DFT (r2SCAN) run on low-density a-InGaZnO4 (ρ = 5.53 g/cm³), Ga atom (bonded to 5 O; 3.91 Å from the defect) at an O vacancy holding one H (charge -1; as H on metal; the missing O was bonded to 2 In and 1 Ga; nearest metals In at 1.4 Å, In at 2.1 Å, Ga at 2.7 Å, Ga at 3.2 Å and Zn at 3.2 Å) (remark: not checked against measurements; a learned potential made the glass; it may ionize in a larger cell; metals trap two of the electrons, and in HSE06 such forms are almost never as stable as charge +1; without the cell's charged background, about 0.2 eV higher per unit of positive charge; with the core hole its sign may differ) finished: Ga 1s binding energy shift in the initial-state approximation, relative to the Ga mean in the pristine film = -0.35 eV, initial-state ΔBE(Ga 1s) vs. the same atom without the defect = -0.14 eV